First-principles data

According to r2SCAN+rVV10, an M-phase (P21/c) ZrO2 (100) film with 6 layers of metal ions and vacuum on both sides (under +3% biaxial strain, clean surfaces) (remark: not checked against measurements) has an effective coordination number in cation layer 1 from the surface, averaged over both faces of 4.9, an effective coordination number in cation layer 2 from the surface, averaged over both faces of 6.5 and an effective coordination number in cation layer 3 from the surface, averaged over both faces of 6.5.
At the LDA level, polar orthorhombic (Pca21) Hf0.5Zr0.5O2 with Sc on 6.25% of the cation sites and compensating vacancies on 1.56% of the O sites ((001) film, 0% biaxial strain, Hf15Zr15Sc2O63 SQS cell, homogeneous polarization switching with polar and spacer layers interchanged) (remark: not checked against measurements) shows a ferroelectric switching barrier of 50.5 meV per formula unit, a relative energy of the reversed state (initial state = 0, dopants not redistributed) of 14.4 meV per formula unit and a half the switched polarization along c of 52.5 μC cm⁻².
According to harmonic transition-state theory on rev-vdW-DF2, the reaction CH3CH(CH3)NCCHN* → CH3C(CH3)NCCHN* + H* on Co/Si-terminated CoSi(100) (remark: this method missed its lab check on barriers) has a lg(k_fwd/s⁻¹) at 200 °C of 3.2, a lg(k_fwd/s⁻¹) at 300 °C of 4.9, a lg(k_fwd/s⁻¹) at 400 °C of 6.0 and a common logarithm of the rate constant of the back reaction in s⁻¹ per site, at 300 °C and unit coverages of 8.7.
According to PBEsol, monoclinic (P21/c) Hf0.5Zr0.5O2 with Lu on 18.8% of the cation sites and compensating vacancies on 4.69% of the O sites (stress-free, one quasi-random Hf13Zr13Lu6O61 cell) (remark: not checked against measurements) has a mean optical dielectric constant of 4.89.
According to HSE06, substitutional O on the N site in InAl7N8 (Cm, monoclinic) (ordered alloy, Wyckoff position 4b coordinated by 3 Al and 1 In atoms at 1.92 Å on average) (remark: a lower state may be missing; a further charge may be stable; this method missed its lab check) has an upper limit of the stable charge-state range of 1 e and a minimum stable charge state of -1 e.
At the rev-vdW-DF2 level, hydrogen outdiffusion at the rhodium (111) surface (initial state: most stable site 2.15–4.3 Å deep, final state: most stable subsurface site down to 2.15 Å, moving atom: the most weakly adsorbed of 6 H per cell (10.6 nm⁻²), others remain adsorbed) (remark: not checked against measurements) shows a zero-point-exclusive overall barrier height of 0.43 eV, a ZPE correction to Ea of 0.09 eV and a ν0(300 °C) of 6e+12 s⁻¹.
At the RPBE//rev-vdW-DF2 level, the reaction SiCl4* → SiCl3* + Cl* on Mo(321) (remark: further bonds break past the saddle) shows an apparent activation barrier, referenced to the gas-phase reactant of 0.34 eV.
At the ωB97M-V//ωB97X-D3(BJ) level, the gas-phase dissociative electron attachment e⁻ + InCl(OEt) → In(OEt) + Cl⁻ (remark: not checked against measurements) shows a thermochemical threshold at 0 K of -1.54 eV.